Compound; Case; Method; Remark; Result
H-transfer step from adsorbed CH2CHCCH2O to the Ru(10-11) surface, CH2CHCCH2O* → CHCHCCH2O* + H*; -; RPBE//rev-vdW-DF2; not checked against measurements; reaction energy (each species adsorbed separately) -0.21 eV
bare Mo(110) surface; "reaction C4H9S* → C4H8 + SH* at a full inhibitor layer of butanethiol (bound by BuSH → C4H9S* + ½ H2; 5.9 per nm²), 1.54 nm² cell"; rev-vdW-DF2//r²SCAN+rVV10; r2SCAN+rVV10 missed its lab check on layers' densities and losses; "reaction energy (to the adsorbed products) 1.06 eV; reaction energy (to the separated products) 1.43 eV; desorption energy of the gaseous product 0.37 eV"